At the rVV10 level, C₂H₄N₂Te₂ (space group P2₁/c) shows a V/N of 15.9 Å³/atom.